{"formula": "m-HfO2", "case": "(S_O–Ba_Hf) defect complex, charge +1, spin 1/2, on the O site with 3 Hf at a mean 2.08 Å, about C1 symmetry, nucleus: Hf with 6 O at 2.02 to 2.22 Å and 1 S at 2.48 Å, 2.48 Å from the atom with the most spin", "xc": "PBEsol on HSE06 geometries", "remark": "this charge is never the stable one; the isotropic part lacks core polarization", "isotropic ¹⁷⁷Hf hyperfine coupling a [MHz]": -9.43, "axial ¹⁷⁷Hf hyperfine coupling b (A∥ = a + 2b) [MHz]": -0.69}